DFT results

Crystal, Case, Theory, Remark, d_min(Si-Cu) at the Si solute [Å], d_min(Si-Al) at the Si solute [Å], Voronoi volume VV of solute Si [Å³]
silicon substituting for copper at the coincidence interface between Al-terminated θ-CuAl₂(001) and N-terminated WC-type TaN(0001), "most energetically favourable site, 1 impurity atom per 1.08 nm², cell matching 3:15, misorientation 15°, strain on TaN 0.1%/-3.7%", r2SCAN, "an idealized interface, with no sites tried inside the TaN", 2.36, 2.54, 14.1